Q: What does r2SCAN ΔSCF on r2SCAN+rVV10 geometries give for an O atom (bonded to C and Sn, and to Cu of the surface; one of 2 alike) of intact adsorbed Sn(OMe)4 on bare Cu(111) surface (adsorbed at a surface density of 1.14 × 10¹⁴ per cm²) (remark: not checked against measurements; partly dissociated, with a bond stretched by over 18%)?
A: The core-level O 1s binding-energy shift (relative to O bonded to C and Sn in gaseous Sn(OMe)4, after adding the adsorbate-free surface's work function) is -2.09 eV, the initial-state part of the O 1s shift (relative to O bonded to C and Sn in gaseous Sn(OMe)4, after adding the adsorbate-free surface's work function) is 0.47 eV and the final-state (screening) part of the O 1s shift (relative to O bonded to C and Sn in gaseous Sn(OMe)4, after adding the adsorbate-free surface's work function) is -2.56 eV.

Task: estimate the harmonic transition-state theory on optB88-vdW//rev-vdW-DF2 result for Rh(cyclo[C(CHCH3)CHCHCHCH])(chd)* → Rh(chd)* + cyclo[C(CHCH3)CHCHCHCH]* on Rh(211) (chd: 1,3-cyclohexadiene) (remark: the same calculation in rev-vdW-DF2 missed its lab check on barriers; an adsorbate's ring lies on the surface, and has nearly left its metal).
Answer: log10 of the forward rate coefficient in s⁻¹ at 200 °C 8.1, log10 of the forward rate coefficient in s⁻¹ at 300 °C 8.9 and log10 of the forward rate coefficient in s⁻¹ at 400 °C 9.4